tetragonal Li2SrSnS4 (space group I-42m, #121), at a pressure of 3 GPa by r²SCAN -> lowest optical phonon at the zone centre (negative if imaginary) 103.5 cm⁻¹, mean electronic relative permittivity 4.851, long-wavelength refractive index (mean over directions) 2.203, birefringence (extraordinary less ordinary index) -0.038
SiGe (space group Pmna), +4.5% shear strain between [100] and [010] by GGA-PBE -> energy relative to the unstrained cell 5.802 meV/atom, shear stress 1.862 GPa